First-principles data

detailed balance with unit sticking on r2SCAN+rVV10//rev-vdW-DF2 gives MoF5 adsorbed on Mo(321) (remark: the same calculation in rev-vdW-DF2 missed its lab check on binding energies; some starts fell apart, so it may be short-lived) a log10 of the thermal desorption rate constant k<sub>des</sub> in s⁻¹ at 200 °C of -36.4, a log10 of the thermal desorption rate constant k<sub>des</sub> in s⁻¹ at 300 °C of -26.9 and a log10 of the thermal desorption rate constant k<sub>des</sub> in s⁻¹ at 400 °C of -20.2.

detailed balance with unit sticking on rev-vdW-DF2 gives adsorbed CH<sub>3</sub>CHCH<sub>2</sub> on Si-terminated CoSi<sub>2</sub>(111) (remark: this method missed its lab check on binding energies) a log10 of the thermal desorption rate constant k<sub>des</sub> in s⁻¹ at 200 °C of 11.3, a log10 of the thermal desorption rate constant k<sub>des</sub> in s⁻¹ at 300 °C of 12.4 and a log10 of the thermal desorption rate constant k<sub>des</sub> in s⁻¹ at 400 °C of 13.1.

detailed balance with unit sticking on RPBE//rev-vdW-DF2 predicts that SiH<sub>4</sub> on the Co/Si-terminated (100) surface of CoSi (remark: the same calculation in rev-vdW-DF2 missed its lab check on binding energies) has a log10 of the thermal desorption rate constant k<sub>des</sub> in s⁻¹ at 200 °C of 10.7, a log10 of the thermal desorption rate constant k<sub>des</sub> in s⁻¹ at 300 °C of 11.6 and a log10 of the thermal desorption rate constant k<sub>des</sub> in s⁻¹ at 400 °C of 12.1.

detailed balance with unit sticking on optB88-vdW//rev-vdW-DF2 predicts that CH<sub>3</sub>CH<sub>2</sub>CH<sub>3</sub>/Ni(111) (remark: the same calculation in rev-vdW-DF2 missed its lab check on binding energies) has a log10 of the thermal desorption rate constant k<sub>des</sub> in s⁻¹ at 200 °C of 10.7, a log10 of the thermal desorption rate constant k<sub>des</sub> in s⁻¹ at 300 °C of 11.4 and a log10 of the thermal desorption rate constant k<sub>des</sub> in s⁻¹ at 400 °C of 11.9.

detailed balance with unit sticking on r2SCAN+rVV10//rev-vdW-DF2 predicts that MeCpH adsorbed on Si-terminated PtSi(011) (axes b < a < c) (MeCpH: 1-methylcyclopentadiene) (remark: the same calculation in rev-vdW-DF2 missed its lab check on binding energies) has a log10 of the thermal desorption rate constant k<sub>des</sub> in s⁻¹ at 200 °C of -7.6, a log10 of the thermal desorption rate constant k<sub>des</sub> in s⁻¹ at 300 °C of -3.1 and a log10 of the thermal desorption rate constant k<sub>des</sub> in s⁻¹ at 400 °C of 0.1.

detailed balance with unit sticking on r2SCAN+rVV10//rev-vdW-DF2 gives Ru(chd)(CO)3 adsorbed on Al-terminated RuAl(100) (chd: 1,3-cyclohexadiene) (remark: the same calculation in rev-vdW-DF2 missed its lab check on binding energies; an adsorbed state has a lower form, perhaps behind a barrier) a log10 of the thermal desorption rate constant k<sub>des</sub> in s⁻¹ at 200 °C of 7.3, a log10 of the thermal desorption rate constant k<sub>des</sub> in s⁻¹ at 300 °C of 9.4 and a log10 of the thermal desorption rate constant k<sub>des</sub> in s⁻¹ at 400 °C of 10.9.

detailed balance with unit sticking on RPBE//rev-vdW-DF2 gives CH3C(CH2)OH adsorbed on Ni/Si-terminated NiSi(111) (remark: the same calculation in rev-vdW-DF2 missed its lab check on binding energies) a log10 of the thermal desorption rate constant k<sub>des</sub> in s⁻¹ at 200 °C of 12.0, a log10 of the thermal desorption rate constant k<sub>des</sub> in s⁻¹ at 300 °C of 13.1 and a log10 of the thermal desorption rate constant k<sub>des</sub> in s⁻¹ at 400 °C of 13.9.

detailed balance with unit sticking on RPBE//rev-vdW-DF2 predicts that SiClI3 adsorbed on Si-terminated Mo5Si3(110) (remark: the same calculation in rev-vdW-DF2 missed its lab check on binding energies; some starts fell apart, so it may be short-lived) has a log10 of the thermal desorption rate constant k<sub>des</sub> in s⁻¹ at 200 °C of 11.7, a log10 of the thermal desorption rate constant k<sub>des</sub> in s⁻¹ at 300 °C of 12.7 and a log10 of the thermal desorption rate constant k<sub>des</sub> in s⁻¹ at 400 °C of 13.3.

detailed balance with unit sticking on r2SCAN+rVV10//rev-vdW-DF2 gives Ti(CH3CH(CH3)O)4 adsorbed on N/Ti-terminated TiN(100) (remark: the same calculation in rev-vdW-DF2 missed its lab check on binding energies) a log10 of the thermal desorption rate constant k<sub>des</sub> in s⁻¹ at 200 °C of -25.4, a log10 of the thermal desorption rate constant k<sub>des</sub> in s⁻¹ at 300 °C of -16.9 and a log10 of the thermal desorption rate constant k<sub>des</sub> in s⁻¹ at 400 °C of -11.0.

detailed balance with unit sticking on rev-vdW-DF2 gives cyclo[CH<sub>2</sub>CH<sub>2</sub>CH<sub>2</sub>CH<sub>2</sub>CH<sub>2</sub>](ads) on NiAl(110), Al/Ni-terminated (remark: this method missed its lab check on binding energies) a log10 of the thermal desorption rate constant k<sub>des</sub> in s⁻¹ at 200 °C of 11.7, a log10 of the thermal desorption rate constant k<sub>des</sub> in s⁻¹ at 300 °C of 12.3 and a log10 of the thermal desorption rate constant k<sub>des</sub> in s⁻¹ at 400 °C of 12.7.

detailed balance with unit sticking on RPBE//rev-vdW-DF2 predicts that NHNH/Ru(10-11) (remark: the same calculation in rev-vdW-DF2 missed its lab check on binding energies) has a log10 of the thermal desorption rate constant k<sub>des</sub> in s⁻¹ at 200 °C of -7.0, a log10 of the thermal desorption rate constant k<sub>des</sub> in s⁻¹ at 300 °C of -2.7 and a log10 of the thermal desorption rate constant k<sub>des</sub> in s⁻¹ at 400 °C of 0.3.

detailed balance with unit sticking on r2SCAN+rVV10//rev-vdW-DF2 gives adsorbed AlF on Al-terminated Al<sub>3</sub>Ti(110) (remark: the same calculation in rev-vdW-DF2 missed its lab check on binding energies) a log10 of the thermal desorption rate constant k<sub>des</sub> in s⁻¹ at 200 °C of -8.6, a log10 of the thermal desorption rate constant k<sub>des</sub> in s⁻¹ at 300 °C of -4.5 and a log10 of the thermal desorption rate constant k<sub>des</sub> in s⁻¹ at 400 °C of -1.6.